First-principles data

Calculations on an isolated F⁰–Ta⁰ atom pair (lowest electronic state found, relative to the separated-atom limit) with scalar-relativistic Hartree-Fock (remark: not checked against measurements) yield an interatomic potential at 0.2 Å of 10257.1 eV, an interatomic potential at 0.25 Å of 6282.7 eV, an interatomic potential at 0.3 Å of 4065.1 eV, an interatomic potential at 0.35 Å of 2698.4 eV, an interatomic potential at 0.4 Å of 1852.4 eV and an interatomic potential at 0.45 Å of 1313.9 eV.

With scalar-relativistic ωB97M-V, we obtain for an isolated Al⁰–Ca⁰ atom pair (lowest electronic state found, relative to the separated-atom limit) (remark: not checked against measurements) an interatomic potential at 1.6 Å of 9.419 eV, an interatomic potential at 1.8 Å of 5.445 eV, an interatomic potential at 2 Å of 2.992 eV, an interatomic potential at 2.2 Å of 1.523 eV, an interatomic potential at 2.4 Å of 0.721 eV and an interatomic potential at 2.6 Å of 0.229 eV.

Calculations on an isolated pair of neutral Ne and Si atoms (lowest electronic state found, relative to the separate atoms) with scalar-relativistic ωB97M-V (remark: not checked against measurements) yield an interatomic potential at 2.4 Å of 0.117 eV, an interatomic potential at 2.6 Å of 0.039 eV and an interatomic potential at 2.8 Å of 0.004 eV.

Calculations on an isolated Cl⁰–Kr⁰ atom pair (lowest electronic state found, relative to the separated-atom limit) with scalar-relativistic ωB97M-V (remark: not checked against measurements) yield an interatomic potential at 0.5 Å of 1202.5 eV, an interatomic potential at 0.6 Å of 678.1 eV, an interatomic potential at 0.7 Å of 419.9 eV, an interatomic potential at 0.8 Å of 276.5 eV, an interatomic potential at 0.9 Å of 186.3 eV and an interatomic potential at 1 Å of 125.6 eV.

Calculations on an isolated Tc⁰–Hf⁰ atom pair (lowest electronic state found, relative to the separated-atom limit) with scalar-relativistic CCSD(T) (remark: not checked against measurements) yield an interatomic potential at 0.9 Å of 350.5 eV and an interatomic potential at 1 Å of 206.8 eV.

Calculations on an isolated Ar⁰–Lu⁰ atom pair (lowest electronic state found, relative to the separated-atom limit) with scalar-relativistic ωB97M-V (remark: not checked against measurements) yield an interatomic potential at 2.2 Å of 1.942 eV, an interatomic potential at 2.4 Å of 1.033 eV, an interatomic potential at 2.6 Å of 0.577 eV, an interatomic potential at 2.8 Å of 0.336 eV, an interatomic potential at 3 Å of 0.198 eV and an interatomic potential at 3.25 Å of 0.096 eV.

With scalar-relativistic PBE0, we obtain for an isolated N⁰–Ru⁰ atom pair (lowest electronic state found, relative to the separated-atom limit) (remark: not checked against measurements) an interatomic potential at 0.45 Å of 846.1 eV, an interatomic potential at 0.5 Å of 628.1 eV, an interatomic potential at 0.6 Å of 351.2 eV, an interatomic potential at 0.7 Å of 191.1 eV, an interatomic potential at 0.8 Å of 102.2 eV and an interatomic potential at 0.9 Å of 53.71 eV.

Calculations on an isolated pair of neutral Mg and La atoms (lowest electronic state found, relative to the separate atoms) with scalar-relativistic LDA (remark: not checked against measurements) yield an interatomic potential at 1.2 Å of 60.81 eV, an interatomic potential at 1.3 Å of 43.95 eV, an interatomic potential at 1.4 Å of 31.12 eV, an interatomic potential at 1.5 Å of 21.93 eV, an interatomic potential at 1.6 Å of 15.28 eV and an interatomic potential at 1.8 Å of 7.507 eV.